Compound & Symmetry & Case & Method & Result \\
\hline
PdPbBN & P4/nmm & - & PET-OMat-S (machine-learned potential) & elastic constant C11 148.7 GPa; elastic constant C12 87.33 GPa; elastic constant C13 60.26 GPa; elastic constant C33 89.73 GPa; elastic constant C44 -249.9 GPa \\
Al6Au5Ag3 & Amm2 & under an applied pressure of 7.5 GPa & PBEsol & theoretical band gap 0.0 eV \\